PtAg2Cu3 (P-6m2) by HSE (remark: without LO-TO splitting) => ω_max(Γ) 204 cm-1
trigonal CsGeSbI6 (P312, trigonal), under an applied pressure of 4 GPa by optB88-vdW (remark: without LO-TO splitting) => ω_max(Γ) 178 cm-1
monoclinic InSiTe2S (C2, monoclinic), under an applied pressure of 2 GPa by HSE06+D3(BJ) (remark: without LO-TO splitting) => ω_max(Γ) 559 cm-1
monoclinic SnLa2TiO6 (P21/c, monoclinic) by SevenNet-l3i5 (machine-learned potential) (remark: without LO-TO splitting) => ω_max(Γ) 580 cm-1
rhombohedral ordered Cd0.25Mg0.75Te (R3m, rhombohedral) by GGA-PBEsol (remark: without LO-TO splitting) => ω_max(Γ) 273 cm-1
Pb4SnSe2Te3 (R3m), -3% biaxial strain in the (0001) plane by MACE-MPA-0 (machine-learned potential) (remark: without LO-TO splitting) => ω_max(Γ) 155 cm-1
cubic HfRhPdSn (F-43m, cubic), lattice fixed to that of HfRhNiSn by HSE (remark: without LO-TO splitting) => ω_max(Γ) 181 cm-1
monoclinic Al4N3Sb (Pm, monoclinic) by PET-OMat-S (machine-learned potential) (remark: without LO-TO splitting) => ω_max(Γ) 767 cm-1